Calculated properties

When KFeCl3 (space group Pnma) is calculated with HSE06, the HSE06-calculated average altermagnetic (AM) splitting of opposite-spin bands is 0.001 eV.